Calculated properties

1. amorphous InGaZnO4 generated with a cooling rate of 270 K/ps, Ga atom (bonded to 4 O at 1.83 to 1.90 Å), non-defective cell, melt-quench realization 1: LAK on r2SCAN geometries (remark: such values missed their lab check; a learned potential made the glass) ⁷¹Ga quadrupole coupling C_Q (eQV_zz/h) 30.3 MHz